MnPa<sub>4</sub>O<sub>10</sub> in I4/m, No. 87; r2SCAN meta-GGA; bulk modulus 196 GPa
Ba<sub>3</sub>Si<sub>2</sub>As<sub>4</sub> in C2/c, No. 15; r²SCAN+rVV10; bulk modulus 43 GPa